Crystal, Space group, Case, Theory, Theoretical energy band gap [eV]
perovskite MgNaF₃, "Pnma, #62", "(001) surface plane, 8.0 Å thick film", HSE06@PBE, 8.01